DFT results

HSE gives GaIr3Ge2 in P6/mmm (lattice fixed to that of Co3GaGe2) a calculated band gap of 0.0 eV. rigid-ion Morse (force field) gives Zn2MgO3 in P3m1 (uniaxially strained by -1.2% along [11-20]) a volume of 12 Å³ per atom. r²SCAN gives Cd4Hg2S3Se3 in P3m1 a volume of 27 Å³ per atom. PBEsol+D3 predicts that C14H10N2 in P21/c has a formation energy of 0.0 eV per atom. PET-OMat-S (machine-learned potential) gives Pt2PdCo3 in Amm2 a shear modulus (Hill average) of 69.37 GPa, a Young's modulus (Hill average) of 184.0 GPa, a Poisson's ratio (Hill average) of 0.326, a longitudinal speed of sound in a polycrystal of 4.401 km/s, a transverse speed of sound in a polycrystal of 2.235 km/s and an elastic Debye temperature of 313.8 K. PET-OMat-S (machine-learned potential) predicts that CrV2Si6 in C222 (+1% equibiaxial strain in (100)) has an energy relative to the unstrained cell of 3.180 meV/atom and a mean in-plane stress, positive in tension of 4.060 GPa. PET-MAD-S 1.6 (machine-learned potential) gives GaAlLi2K4P4 in I222 a volume of 23 Å³ per atom. HSE gives Ba2Mg2Sb3 in C2/m (+1% uniaxial strain along [001]) a lattice constant a of 18.24 Å, a lattice constant b of 4.818 Å, a lattice constant c of 13.64 Å, a density of 4.738 g/cm³, a mean distance to the nearest neighbour of 3.055 Å and a shortest distance from Mg to its first shell of neighbours of 2.828 Å.